Computed values

## Cl on O's site in amorphous In-Ga-Zn oxide (In:Ga:Zn = 10:1:1), Fermi level at the conduction band minimum, against ½Cl2 and ½O2
HSE06 (relaxed in HSE06) results
remark: a learned potential made the glass; not checked against measurements; some sites trap no further electrons
σ(E_f) over sites, q = +1: 0.65 eV

## O interstitial defect in amorphous In₂O₃, E_F = E_CBM, μ = ½E(O₂)
DD-PBE0 results
remark: a learned potential made the glass; not checked against measurements, and a related check on crystals missed
σ(E_f) over sites, q = 0: 0.27 eV
σ(E_f) over sites, q = -2: 0.50 eV

## interstitial O in amorphous In-Ga-Zn oxide (In:Ga:Zn = 2:1:3), Fermi level at the conduction band minimum, against ½O2
DD-PBE0 results
remark: a learned potential made the glass; not checked against measurements, and a related check on crystals missed
σ(E_f) over sites, q = 0: 0.25 eV
σ(E_f) over sites, q = -2: 0.44 eV

## interstitial Cl in a non-crystalline In-Ga-Zn mixed oxide (In:Ga:Zn = 1:1:2 by moles of metal), E_F = E_CBM, μ = ½E(Cl₂)
HISS results
remark: a learned potential made the glass; not checked against measurements
σ(E_f) over sites, q = -1: 0.29 eV

## substitutional hydrogen on an oxygen site, H_O, in amorphous indium gallium zinc oxide (In:Ga:Zn = 3:2:1), E_F = E_C, with ½O₂ and ½H₂ as reference states
HSE06 results
remark: a learned potential made the glass; not checked against measurements; some of its traps are shallow in r2SCAN, and may ionise in a larger cell
σ(E_f) over sites, q = -1: 0.43 eV

## an O vacancy holding two H in amorphous InGaZnO4, Fermi level at the conduction band minimum, against ½O2 and ½H2
r²SCAN results
remark: a learned potential made the glass; not checked against measurements; some of its traps are shallow in r2SCAN, and may ionise in a larger cell
σ(E_f) over sites, q = 0: 0.43 eV

## substitutional hydrogen on an oxygen site, H_O, in amorphous indium gallium zinc oxide (In:Ga:Zn = 5:1:3), E_F = E_C, with ½O₂ and ½H₂ as reference states
HSE06 (relaxed in HSE06) results
remark: a learned potential made the glass; not checked against measurements; some of its traps are shallow in r2SCAN, and may ionise in a larger cell
σ(E_f) over sites, q = -1: 0.36 eV

## F on O's site in amorphous In-Ga oxide (In:Ga = 1:5), Fermi level at the conduction band minimum, against ½F2 and ½O2
HSE06 (relaxed in HSE06) results
remark: a learned potential made the glass; not checked against measurements; some of its traps are shallow in r2SCAN, and may ionise in a larger cell
σ(E_f) over sites, q = -1: 0.37 eV